With HSE06-D3(BJ)//r2SCAN+rVV10, we obtain for the reaction N-H* + Hf(OtBu)4 → N-Hf(OtBu)3* + tBuOH (Hf(OtBu)4 = tetrakis(tert-butoxo)hafnium) on AlN(0001) with 3/4 ML NH₂ and 1/4 ML NH₃ on the top-layer Al atoms (lateral cell area: 1.00 nm²) (remark: not checked against measurements; the polar slab has an unscreened field) an E(adsorbed products) − E(separated reactants) of 0.01 eV, a ΔE_rxn (separated reactants → separated products) of 0.21 eV, an overall reaction energy, separated reactants to separated products (annealed surface) of -1.36 eV and a desorption energy of the gaseous by-product of 0.20 eV.